1. W8Cr [I4/mmm], dilute Ta solute: DFT (PBEsol) enthalpy of dissolution per Ta atom -0.62 eV, ΔH_sol(Ta) at saturation -0.19 eV, ΔV_rel(Ta) 5.7 Å³
2. Ti8N5 [P-4m2], dilute Ta solute: r2SCAN meta-GGA enthalpy of dissolution per Ta atom 0.40 eV, ΔH_sol(Ta) at saturation 0.40 eV, ΔV_rel(Ta) 1.4 Å³
3. HfZr2N [Cmc21], dilute Ta solute: r2SCAN meta-GGA enthalpy of dissolution per Ta atom 0.46 eV, ΔH_sol(Ta) at saturation 0.46 eV, ΔV_rel(Ta) -3.7 Å³
4. HfZr3C4 [Pm-3m], dilute Ta solute: r2SCAN meta-GGA enthalpy of dissolution per Ta atom -1.82 eV, ΔH_sol(Ta) at saturation -0.09 eV, ΔV_rel(Ta) -4.7 Å³
5. Al2Ti5N3 [R-3m], dilute Ta solute: r2SCAN meta-GGA enthalpy of dissolution per Ta atom 0.00 eV, ΔH_sol(Ta) at saturation 0.36 eV, ΔV_rel(Ta) 0.7 Å³
6. V2C [Pbcn], dilute Ta solute: r2SCAN meta-GGA enthalpy of dissolution per Ta atom -0.04 eV, ΔH_sol(Ta) at saturation 0.46 eV, ΔV_rel(Ta) 4.9 Å³
7. Zr8C3N4 [C2/m], dilute Ta solute: r2SCAN meta-GGA enthalpy of dissolution per Ta atom 0.56 eV, ΔH_sol(Ta) at saturation 0.69 eV, ΔV_rel(Ta) -4.3 Å³
8. Ti2CN [R-3m], dilute Ta solute: r2SCAN meta-GGA enthalpy of dissolution per Ta atom -1.16 eV, ΔH_sol(Ta) at saturation 0.43 eV, ΔV_rel(Ta) 2.6 Å³
9. Fe5Ir4 [I4/mmm], dilute Ta solute: r2SCAN meta-GGA enthalpy of dissolution per Ta atom -1.03 eV, ΔH_sol(Ta) at saturation 1.15 eV, ΔV_rel(Ta) 6.0 Å³
10. Co10GaB3 [Fm-3m], dilute Ta solute: r2SCAN meta-GGA enthalpy of dissolution per Ta atom -1.49 eV, ΔH_sol(Ta) at saturation -0.12 eV, ΔV_rel(Ta) 2.4 Å³
11. ZrMoN [P4/nmm], dilute Ta solute: r2SCAN meta-GGA enthalpy of dissolution per Ta atom -1.50 eV, ΔH_sol(Ta) at saturation 0.00 eV, ΔV_rel(Ta) -4.2 Å³
12. W7Mo [R-3m], dilute Ta solute: r2SCAN meta-GGA enthalpy of dissolution per Ta atom -0.53 eV, ΔH_sol(Ta) at saturation 0.05 eV, ΔV_rel(Ta) 1.9 Å³